First-principles data

- Cu2NiSn4 [C2/m, monoclinic]: DFT (LDA) (remark: doubtful: it includes the strain energy of another functional's geometry) ΔHf -0.11 eV atom⁻¹
- AlSi2Y [P-3m1, trigonal]: DFT (r2SCAN) ΔHf -0.50 eV atom⁻¹
- TlSbF6 (thallium(I) hexafluoroantimonate) [R-3, rhombohedral]: PET-MAD-S 1.6 (machine-learned potential) ΔHf -2.48 eV atom⁻¹
- Al4Pt5Rh [P4/mmm, tetragonal]: MACE-MPA-0 (machine-learned potential) ΔHf -0.80 eV atom⁻¹
- Al6Zr [Fm-3m, cubic]: DFT-PBEsol ΔHf -0.19 eV atom⁻¹
- BrHILu [P-3m1, trigonal], ordering with P-3m1 symmetry, 15% of pairs unlike: vdW-DF (remark: doubtful: it includes the strain energy of another functional's geometry) ΔHf -1.53 eV atom⁻¹
- Pd3Se2 [Cmcm, orthorhombic]: PET-OMat-S (machine-learned potential) ΔHf -0.24 eV atom⁻¹
- Cu2Pd4SiY [R-3m, rhombohedral]: PET-OMAD-S (machine-learned potential) ΔHf -0.56 eV atom⁻¹
- Ga4Pd3RuSr2 [P-4m2, tetragonal]: DFT-PBEsol ΔHf -0.62 eV atom⁻¹
- CdH6Mg2 [Fm-3m, cubic]: PET-OMat-S (machine-learned potential) ΔHf 0.37 eV atom⁻¹
- TaTiPt10 [C2/m]: DFT (r2SCAN) ΔHf -0.61 eV atom⁻¹
- BaLa2O6Pb [R-3, rhombohedral]: MACE-MPA-0 (machine-learned potential) ΔHf -2.63 eV atom⁻¹
- Bi2SeTe2 [R3m, rhombohedral]: BEEF-vdW (remark: doubtful: it includes the strain energy of another functional's geometry) ΔHf -0.28 eV atom⁻¹ [expt.: Bi2SeTe2 (R-3m): formation enthalpy -112 kJ/mol]
- O4SnZr [Pmm2, orthorhombic]: DFT (r2SCAN) ΔHf -2.80 eV atom⁻¹
- Ti5Tl2Zn [I4/mmm, tetragonal]: DFT-PBEsol ΔHf -0.01 eV atom⁻¹
- CuO6Si2Zn [R3, rhombohedral]: MACE-MPA-0 (machine-learned potential) ΔHf -2.05 eV atom⁻¹